Calculated properties

Nb3Mo5N8 (No. 25), V(N)^0 (site 1 of 4), 32-atom cell, from the pure elements | SevenNet-0 (machine-learned potential) | defect formation energy: 1.64 eV
ZrNbC2 (No. 166), N(i)^0, 28-atom cell, from the pure elements | MACE-MPA-0 (machine-learned potential) | defect formation energy: 2.64 eV
InAl2BP4 (No. 156), V(Al)^0 (site 1 of 2), 32-atom cell, from the pure elements | PBE+D3(BJ) (remark: doubtful: it includes the strain energy of another functional's geometry) | defect formation energy: 3.65 eV
ordered Na0.5Li0.5Ga4 (No. 12), V(Ga)^0 (site 4 of 4), 30-atom cell, from the pure elements | r2SCAN | defect formation energy: 0.82 eV
MnTiSe3 (No. 1), V(Ti)^0, 30-atom cell, from the pure elements | r²SCAN+rVV10 | defect formation energy: 3.17 eV
hexagonal ditantalum nitride (No. 162), O(i)^0, 27-atom cell, Ta-rich | MACE-MPA-0 (machine-learned potential) | defect formation energy: -2.30 eV
Nb3S4 (P63/m), neutral Nb vacancy, 28-atom cell, S-rich | MACE-MPA-0 (machine-learned potential) | defect formation energy: -0.33 eV
ordered Ta0.5Nb0.5Ru3 (No. 123), V(Nb)^0, 32-atom cell, from the pure elements | PBEsol | defect formation energy: 4.70 eV
Ti2NbMoN4 (No. 164), Mo(Nb)^0, 32-atom cell, from the pure elements | AM05 (remark: doubtful: it includes the strain energy of another functional's geometry) | defect formation energy: 0.87 eV
ordered Mo0.75W0.25S1.25Se0.75 (No. 156), V(Se)^0 (site 2 of 3), 36-atom cell, from the pure elements | PBE+D3(BJ) | defect formation energy: 2.77 eV
TiWSi4 (No. 22), V(Ti)^0, 36-atom cell, from the pure elements | rev-vdW-DF2 (remark: doubtful: it includes the strain energy of another functional's geometry) | defect formation energy: 2.91 eV
rutile tin dioxide (No. 136), V(Sn)^0, 24-atom cell, Sn-rich | PBEsol (remark: doubtful: the run may have ended in a false, metastable or unconverged electronic or spin state) | defect formation energy: 12.74 eV
ordered Cd0.5Zn0.5O (No. 156), Cd(Zn)^0 (site 3 of 3), 36-atom cell, from the pure elements | PBEsol | defect formation energy: 0.77 eV
wurtzite aluminum nitride (No. 186), V(Al)^0, 36-atom cell, N-rich | PBE+D3(BJ) (remark: doubtful: it includes the strain energy of another functional's geometry) | defect formation energy: 6.55 eV
Ru3CoNi2Al6 (No. 164), V(Al)^0 (next to 6 Al, 3 Co, 1 Ni and 4 Ru), 36-atom cell, from the pure elements | PBEsol | defect formation energy: 3.83 eV
selenium (No. 152), V(Se)^0, 27-atom cell, from the pure elements | PBEsol | defect formation energy: 1.34 eV